Simulation summary

Within rigid-ion Morse (force field), NiAs-type BaO is found to have a volume of 20.9 Å^3/atom.

Within r2SCAN meta-GGA, CaMgC4 (space group Cmmm, orthorhombic) is found to have a crystallographic density Dx of 2.057 g/cc, a mean nearest-neighbour (NN) spacing of 1.610 Å, a mean separation ⟨d⟩ between magnesium and its 2 closest neighbors of 2.145 Å and a mean separation ⟨d⟩ between calcium and its 2 closest neighbors of 2.526 Å.